Calculated properties

Sn4SSe7 in Cm, monoclinic
functional: r2SCAN+D3(BJ)
lattice constant a: 14.05 Å
lattice constant b: 3.808 Å
lattice constant c: 13.17 Å
density: 5.656 g/cm³
mean distance to the nearest neighbour: 2.673 Å
β of the conventional cell: 118.0 °

WPt8 in I4/mmm
functional: r2SCAN
formation energy: -0.2 eV/atom

Ba2SrB2O6 in C2/m, monoclinic, neutral lithium interstitial, 33-atom cell, chemical potentials of the pure elements
functional: HSE06
remark: doubtful: it includes the strain energy of another functional's geometry
formation energy: 1.6 eV

LaTlI, freestanding sheet
functional: optB88-vdW
ionization potential: 4.3 eV

MoPt2Ge3 in Pmc21, (110) surface, 10.1 Å film
functional: SOGGA
work function: 4.7 eV

As2Se5 in Fdd2, Bi substituting for Se (next to 2 As), 1 in 20
functional: TM
calculated widest gap near the Fermi level: 0.211 eV
calculated gap between filled and empty levels: 0.000 eV

Ba3Pd3Cu in C2/m, monoclinic
functional: MACE-MPA-0 (machine-learned potential)
bulk modulus: 30 GPa

Cu2HgSiSTe3 in Cm, monoclinic
functional: rev-vdW-DF2
calculated gap between filled and empty levels: 0.029 eV

Sc6SiSe5, film with its surfaces parallel to the (010) planes, approximately 12 Å thick, {110} in cubic notation
functional: HSE06
calculated band gap: 0.0 eV

CsPbCl2Br in P4/mbm, tetragonal
functional: HSE06
volume: 37 Å³/atom

TaRuCoGa (110) in F-43m, cubic, film thickness 6.4 Å
functional: HSE06
calculated band gap: 0.0 eV

zinc-blende aluminum phosphide in F-43m, cubic, phosphorus-site bromine, 6.25% Br substitution
functional: HSE06
remark: doubtful
net spin moment of the cell: 0.250 μB
largest spin moment on one atom: 0.007 μB